Simulation summary

Formula  Symmetry  Case  Method  Remark  Initial-state chemical shift of the boron 1s binding energy for one atom 3.3 Å from the centre of the defect, referenced to the perfect lattice [eV]  Initial-state chemical shift of the boron 1s binding energy for one atom 3.4 Å from the centre of the defect, referenced to the perfect lattice [eV]  Initial-state chemical shift of the boron 1s binding energy for one atom 3.5 Å from the centre of the defect, referenced to the perfect lattice [eV]
h-BN  P6₃/mmc, No. 194  pair made of a boron-on-nitrogen antisite and a nitrogen-on-boron antisite, 0 charge state, lattice parameters fixed at experimental values  r²SCAN  such values missed their lab check, which had only other elements  -0.50  -0.01  0.33